r²SCAN+rVV10 run on ordered Ge₀.₇₅Si₀.₂₅S₂ (C2), (1 0 1)-oriented surface finished: surface energy γ = 0.61 J/m^2
r2SCAN meta-GGA run on Sc₃B₅C (P-62m), (30-32)-oriented surface finished: surface energy γ = 2.60 J/m^2
r2SCAN meta-GGA run on Co₄Ge₃Sb₆Te₃ (R-3), (10-11)-oriented surface, spin-restricted finished: surface energy γ = 0.80 J/m^2
r2SCAN meta-GGA run on K₃TeSeSBr (Pm), (1 1 0)-oriented surface finished: surface energy γ = 0.17 J/m^2
r2SCAN meta-GGA run on Sr₁₀Mg₅W₃Mo₂O₃₀ (I4/m), (1 1 2)-oriented surface finished: surface energy γ = 1.29 J/m^2
r²SCAN+rVV10 run on Ga₃GeSbAs₂ (Pmn2₁), (1 7 2)-oriented surface finished: surface energy γ = 0.83 J/m^2
r2SCAN meta-GGA run on TaMoNiB2 (Imm2), (112) surface, no spin finished: surface energy γ = 3.24 J/m^2
r2SCAN meta-GGA run on Tl₃In₃Se₂S₄ (C2/m), (0 0 1)-oriented surface, alt. termination finished: surface energy γ = 0.50 J/m^2
r2SCAN meta-GGA run on Na4Pd2O (P4/nmm), (111) surface finished: surface energy γ = 0.53 J/m^2
r²SCAN+rVV10 run on CuTe₃ (Im-3m), (2 1 0)-oriented surface (remark: perhaps lowered by a distortion) finished: surface energy γ = 0.32 J/m^2
r²SCAN+U run on Mg₄VO₅ (P6₃/mmc), (10-12)-oriented surface (remark: may be polar) finished: surface energy γ = 2.96 J/m^2
r2SCAN meta-GGA run on CrTaO4 (P2/c), (011) surface finished: surface energy γ = 1.49 J/m^2